{"compound": "tetragonal TiMg2O4", "method": "DFT-LDA", "remark": "doubtful", "reciprocal of the direction-averaged inverse hole effective mass [m_e]": 1.512}
{"compound": "HfZr2TiO8", "space_group": "I-42m", "method": "TASK", "remark": "doubtful", "reciprocal of the direction-averaged inverse hole effective mass [m_e]": 1.830}
{"compound": "Hf2SrPbO6", "space_group": "Pmm2", "system": "+2.25% [010]/[100] shear strain", "method": "DFT (PBE)", "remark": "doubtful", "reciprocal of the direction-averaged inverse hole effective mass [m_e]": 1.734}
{"compound": "ScYLa2O6", "space_group": "Amm2", "system": "P = 10 GPa", "method": "DFT-LDA", "remark": "doubtful", "reciprocal of the direction-averaged inverse hole effective mass [m_e]": 1.176}
{"compound": "YCl3", "space_group": "R-3", "system": "P = 1 GPa", "method": "rSCAN", "reciprocal of the direction-averaged inverse hole effective mass [m_e]": 1.200}
{"compound": "Ni3Pd3Rb4S8", "space_group": "C2", "system": "+2% equibiaxial strain in (001), other strain components zero", "method": "DFT (PBEsol)", "remark": "doubtful", "reciprocal of the direction-averaged inverse hole effective mass [m_e]": 3.746}
{"compound": "Mg4CBr4", "space_group": "I4/mmm", "method": "GLLB-SC", "remark": "doubtful", "reciprocal of the direction-averaged inverse hole effective mass [m_e]": 0.644}
{"compound": "BiCl", "space_group": "C2/m", "method": "DFT-LDA", "reciprocal of the direction-averaged inverse hole effective mass [m_e]": 0.262}
{"compound": "ordered YSc0.5Ga0.5N2", "space_group": "R-3m", "method": "DFT (PBE)", "reciprocal of the direction-averaged inverse hole effective mass [m_e]": 0.566}
{"compound": "Ag2BaO2", "space_group": "I41/amd", "method": "PW91", "remark": "doubtful: the differences between the cells may be largely numerical noise or rounding", "reciprocal of the direction-averaged inverse hole effective mass [m_e]": 0.687}
{"compound": "In2Al3N5", "space_group": "R-3m", "system": "+2.4% biaxial strain in the (0001) plane", "method": "DFT (PBE)", "reciprocal of the direction-averaged inverse hole effective mass [m_e]": 0.814, "ΔE vs. the undeformed cell [meV/atom]": 17.49, "avg. in-plane stress (+ = tension) [GPa]": 11.10}
{"compound": "SrCaTi2O6", "space_group": "I-42m", "system": "+1.5% shear strain between [100] and [001]", "method": "r2SCAN+D3(BJ)", "remark": "doubtful", "reciprocal of the direction-averaged inverse hole effective mass [m_e]": 1.922}
{"compound": "InGaZnO4", "space_group": "R3m", "system": "+1.6% biaxial strain in the (0001) plane", "method": "PBE+D3", "remark": "doubtful", "reciprocal of the direction-averaged inverse hole effective mass [m_e]": 1.004}
{"compound": "GeBiSb3S7", "space_group": "P3m1", "method": "DFT-LDA", "reciprocal of the direction-averaged inverse hole effective mass [m_e]": 0.342}
{"compound": "ordered PbHf0.5Ti0.5O3", "space_group": "P4/mmm", "method": "DFT (PBE)", "remark": "doubtful", "reciprocal of the direction-averaged inverse hole effective mass [m_e]": 0.461}
{"compound": "MgAu2SiS4", "space_group": "I-42m", "system": "P = 4 GPa", "method": "r2SCAN meta-GGA", "reciprocal of the direction-averaged inverse hole effective mass [m_e]": 0.455}